First-principles data

Calculations on PbS4Sn3 (Pm-3m) with r2SCAN meta-GGA yield a volume of 25.1 Å³ per atom.

Calculations on HfZrC2 (Pmmn) with GGA-PBEsol yield a volume of 12.5 Å³ per atom.